r²SCAN+rVV10 run on trigonal TlBiSeF2 (P3m1) finished: calculated density = 7.76 g/cc, cohesive energy (E_coh) = 3.46 eV/atom
r²SCAN+rVV10 run on trigonal Y2GaI2 (P-3m1) finished: calculated density = 5.23 g/cc, energy relative to competing phases = 35 meV atom⁻¹, cohesive energy (E_coh) = 4.12 eV/atom, DOS at the Fermi level = 0.35 per eV per atom
r²SCAN+D4 run on Hg(SCN)Cl (Pnma) finished: calculated density = 4.52 g/cc, energy relative to competing phases = 265 meV atom⁻¹
DFT-PBEsol run on hexagonal LiPdH (P-6m2) finished: calculated density = 5.78 g/cc, DOS at the Fermi level = 0.16 per eV per atom
DFT-r2SCAN run on Sr(NH2)2 (I41/amd) finished: calculated density = 2.41 g/cc, energy relative to competing phases = -99 meV atom⁻¹, cohesive energy (E_coh) = 3.60 eV/atom [experiment: density 2.45 g/cm³ (anatase type, pycnometry)]
DFT-r2SCAN run on orthorhombic Sr2Si5N8 (Pmn21) finished: calculated density = 3.90 g/cc, energy relative to competing phases = -48 meV atom⁻¹, cohesive energy (E_coh) = 5.74 eV/atom
DFT-r2SCAN run on cubic Na7Ag (Fm-3m) finished: calculated density = 1.76 g/cc, energy relative to competing phases = 84 meV atom⁻¹, DOS at the Fermi level = 0.42 per eV per atom
r²SCAN+rVV10 run on monoclinic PbZrF6 (P2/c) finished: calculated density = 6.41 g/cc, energy relative to competing phases = -7 meV atom⁻¹, cohesive energy (E_coh) = 5.36 eV/atom [experiment: PbZrF6 (Cmme): density 5.9 g/cm³]